DFT results

LuTaN2 (lutetium tantalum nitride) (P6_3/mmc, no. 194) | PET-MAD-S 1.6 (machine-learned potential) | modulus of rigidity (Hill average) 173.1 GPa | Hill-averaged Young's modulus 420.2 GPa | C11 472.4 GPa | C12 140.3 GPa | C13 123.7 GPa | C33 481.4 GPa
K2HgSiS3Se (Cm) | r2SCAN+D3(BJ)-ATM | static dielectric constant 10
In4C2SSe (I-4, no. 82) | PBEsol | hole conductivity effective mass (directional harmonic mean) 0.127 m0 | modulus of rigidity (Hill average) 36.29 GPa | Hill-averaged Young's modulus 94.90 GPa | C11 116.0 GPa | C12 65.65 GPa
Sr2IrZn (Cm) | r²SCAN | volume 33 Å³/atom
Mn2FeHf3Sb6 (manganese iron hafnium antimonide) (P-31m, no. 162) | LDA (remark: doubtful: it includes the strain energy of another functional's geometry) | energy of mixing ΔE_mix (reference states: MnHfSb2 and FeHfSb2, both in space group P-3m1) 60.69 meV per atom
Mg2YSi2 (magnesium yttrium silicide) (P4/mmm, no. 123), ε_biax = +0.8% in the (001) plane | PBEsol | D(E) averaged from about 0.2 eV below to about 0.2 eV above E_F 0.355 states/eV per atom | E_strained − E_unstrained 1.258 meV per atom | average in-plane stress (tensile positive) 1.256 GPa
Sr2Cr3As2O2 (I-4m2, no. 119), under 4 GPa | PBEsol | magnetic moment 0.3 Bohr magnetons per atom
In4PBi3 (P-43m, no. 215) | HSE06 | calculated bandgap 0.0 eV